First-principles data

We ran DFT (r2SCAN) on tetragonal PdPt2Ni2Ru [No. 123] (+2% biaxial strain in the (001) plane) (remark: doubtful) and found that its density of states within about 0.2 eV of the Fermi level is 1.268 states/eV per atom, its spin polarisation near the Fermi level is -58.04 % and its largest spin moment on one atom is 0.817 μB. We ran optPBE-vdW on Ce2CuRh5B2 [I4/mmm] and found that its density of states within about 0.2 eV of the Fermi level is 1.561 states/eV per atom, its spin polarisation near the Fermi level is 60.52 % and its largest spin moment on one atom is 0.411 μB. When U [Cmcm] is calculated with BEEF-vdW, the density of states within about 0.2 eV of the Fermi level is 2.347 states/eV per atom, the mean Fermi velocity is 2.533 10⁵ m/s, the shear modulus (Hill average) is 108.0 GPa, the Young's modulus (Hill average) is 254.3 GPa, the Poisson's ratio (Hill average) is 0.178 and the longitudinal speed of sound in a polycrystal is 3.752 km/s. In the lab, U (Cmcm) shows a shear modulus of 73.1 GPa (α), a Young's modulus of 208 GPa, a Poisson's ratio of 0.21 (isotropic) and a longitudinal speed of sound of 3370 m/s (α). We ran hybrid DFT (HSE06) on tetragonal Al4CoSc2Ge2 [No. 139] (-3.6% biaxial strain in the (100) plane, other dimensions held) and found that its density of states within about 0.2 eV of the Fermi level is 0.193 states/eV per atom, its energy relative to the unstrained cell is 39.99 meV/atom and its mean in-plane stress, positive in tension is -11.63 GPa. When tetragonal SnLa3N2 [No. 139] is calculated with mBEEF, the density of states within about 0.2 eV of the Fermi level is 0.537 states/eV per atom. We ran DFT (r2SCAN) on WSi4C5 [P3m1] and found that its density of states within about 0.2 eV of the Fermi level is 0.159 states/eV per atom. We ran DFT (PBEsol) on Ca2MgHgAs4 [I-4m2] and found that its density of states within about 0.2 eV of the Fermi level is 0.162 states/eV per atom. We ran DFT (PBEsol) on cubic Ta [No. 223] and found that its density of states within about 0.2 eV of the Fermi level is 1.034 states/eV per atom. When monoclinic SnAu6Ti [No. 12] is calculated with optPBE-vdW, the density of states within about 0.2 eV of the Fermi level is 0.527 states/eV per atom. We ran DFT (PBEsol) on hexagonal AgAuLa2Si2 [No. 187] and found that its density of states within about 0.2 eV of the Fermi level is 0.559 states/eV per atom. When cubic NbBaO3 (+2% biaxial strain in the (110) plane) is calculated with DFT (r2SCAN), the density of states within about 0.2 eV of the Fermi level is 0.263 states/eV per atom, the energy relative to the unstrained cell is 10.11 meV/atom and the mean in-plane stress, positive in tension is 6.071 GPa. We ran vdW-DF-cx on Co7Au2 [P-31m] and found that its density of states within about 0.2 eV of the Fermi level is 0.986 states/eV per atom, its spin polarisation near the Fermi level is -67.34 % and its largest spin moment on one atom is 1.639 μB. We ran DFT-LDA on monoclinic PdTaTe4 [No. 8] (-1% biaxial strain in the (100) plane) and found that its density of states within about 0.2 eV of the Fermi level is 0.573 states/eV per atom. We ran DFT-LDA on trigonal PtSnNbS6 [No. 156] (+3.38% shear strain between [1-100] and [11-20]) and found that its density of states within about 0.2 eV of the Fermi level is 0.269 states/eV per atom. When tetragonal CoW6Ta [No. 123] is calculated with HSE12s, the density of states within about 0.2 eV of the Fermi level is 0.365 states/eV per atom, the spin polarisation near the Fermi level is 13.89 % and the largest spin moment on one atom is 2.173 μB. When orthorhombic Nb3TiC4 [No. 25] (on the lattice of TiNb3B4) is calculated with DFT-LDA, the density of states within about 0.2 eV of the Fermi level is 0.490 states/eV per atom.